Li5In4 (space group P-3m1) / DFT-r2SCAN / elastic stiffness constant C11: 91.0 GPa / elastic stiffness constant C12: 16.9 GPa / elastic stiffness constant C13: 5.6 GPa / elastic stiffness constant C33: 90.0 GPa / elastic stiffness constant C44: 23.3 GPa / elastic stiffness constant C14: -16.5 GPa
CaCo4Sn6 (space group I-42m) / DFT-r2SCAN / minimum cobalt–tin bond distance d_min: 2.49 Å / minimum calcium–tin bond distance d_min: 3.20 Å
NaPb2BiBr8 (space group #10) / r2SCAN+rVV10 / hole mass 21° off the c-axis: 0.70 mₑ / hole eff. mass (b direction): 0.89 mₑ / hole eff. mass (21° from bc-plane normal): 2.1 mₑ
Ti4AsPN2 (space group #187) / DFT-r2SCAN / λ at the reflectance dip: 470 nm / R at the reflectance dip: 53 %